{"formula": "K2Li4UO6", "sg": "P-3m1", "xc": "DFT (PBEsol)", "remark": "doubtful", "average electron effective mass [m_e]": 4.75}
{"formula": "ScNbZr6", "sg": "P-6m2", "xc": "BEEF-vdW", "E_form [eV per atom]": 0.05}
{"formula": "InAlP2", "sg": "P-4m2", "xc": "r2SCAN meta-GGA", "a-axis lattice constant [Å]": 4.013, "c-axis lattice parameter [Å]": 5.689, "volumetric mass density [g/cm3]": 3.693, "nearest-neighbor distance averaged over all atoms [Å]": 2.425}
{"formula": "Ru3ZnSn2", "sg": "P4/mmm", "case": "external pressure of 9 GPa", "xc": "DFT-LDA", "calculated band gap [eV]": 0.00}
{"formula": "MgAu5P", "sg": "P4/mmm", "xc": "PET-OMat-S (machine-learned potential)", "volume per atom [Å³ per atom]": 18.2}
{"formula": "BiTe", "sg": "Fm-3m", "xc": "rSCAN", "average electron speed at the Fermi level [10⁵ m/s]": 11.95}
{"formula": "PbCdSn2Se4", "sg": "Cccm", "xc": "DFT (PBEsol)", "volumetric mass density [g/cm3]": 6.995, "nearest-neighbor distance averaged over all atoms [Å]": 2.887, "a-axis lattice constant [Å]": 8.394, "lattice constant b [Å]": 11.76, "c-axis lattice parameter [Å]": 8.398}
{"formula": "MoCu3", "sg": "P6_3/mmc", "xc": "r2SCAN meta-GGA", "near-Fermi-level density of states (DOS, window half-width ≈ 0.2 eV) [states/eV per atom]": 0.733}
{"formula": "SnReS2Se2", "sg": "C2/m", "xc": "mBEEF", "near-Fermi-level density of states (DOS, window half-width ≈ 0.2 eV) [states/eV per atom]": 0.363, "spin polarization near the Fermi level [%]": 42.02}
{"formula": "C18H14N2O2Se2", "sg": "P2_1/c", "xc": "rVV10", "frequency of the lowest Γ-point optical mode (negative values denote imaginary frequencies) [cm-1]": 25.94}
{"formula": "CaPdPO6", "sg": "P312", "xc": "r2SCAN+rVV10", "volume per atom [Å³ per atom]": 11.3}
{"formula": "Ag2PdHg2Cl8", "sg": "C2/m", "xc": "DFT-LDA", "remark": "doubtful: it includes the strain energy of another functional's geometry", "E_form [eV per atom]": -0.71}
{"formula": "C6H5BrN2", "sg": "P-1", "xc": "rVV10", "E_form [eV per atom]": -0.10}
{"formula": "Mn3CoIn4", "sg": "P4/mmm", "xc": "SOGGA", "volume per atom [Å³ per atom]": 15.8}
{"formula": "Ir3Te2", "sg": "R32", "xc": "HSEsol", "calculated band gap [eV]": 0.00}
{"formula": "PdNiCuIn", "sg": "Pmmm", "xc": "HSE06 hybrid DFT", "E_form [eV per atom]": -0.30}
{"formula": "NaAu3TiTe4", "sg": "P-43m", "xc": "DFT-LDA", "harmonic mean of the directional hole effective masses [m_e]": 0.323}
{"formula": "RhNiCu5", "sg": "Cm", "xc": "r2SCAN meta-GGA", "E_form [eV per atom]": 0.05}
{"formula": "IrSi", "sg": "Pm-3m", "xc": "WC", "near-Fermi-level density of states (DOS, window half-width ≈ 0.2 eV) [states/eV per atom]": 1.152, "average electron speed at the Fermi level [10⁵ m/s]": 3.242}
{"formula": "CdSiAsP", "sg": "I2_12_12_1", "xc": "BEEF-vdW", "E_form [eV per atom]": -0.14}
{"formula": "Rb3K2LiAs2", "sg": "R-3m", "xc": "r2SCAN meta-GGA", "E_form [eV per atom]": -0.50}
{"formula": "Co3PdNi4", "sg": "Pmm2", "xc": "DFT (PBEsol)", "near-Fermi-level density of states (DOS, window half-width ≈ 0.2 eV) [states/eV per atom]": 1.142, "spin polarization near the Fermi level [%]": -72.69, "max. atomic spin moment ms [μ_B]": 1.786}
{"formula": "Tl2MnSiSe4", "sg": "I-42m", "xc": "HSE06 hybrid DFT", "E_form [eV per atom]": -0.66}
{"formula": "SnZnSSe", "sg": "P3m1", "case": "(0001) in-plane biaxial strain of +3%", "xc": "rev-vdW-DF2", "harmonic mean of the directional hole effective masses [m_e]": 0.350, "average in-plane stress (tensile positive) [GPa]": 2.626}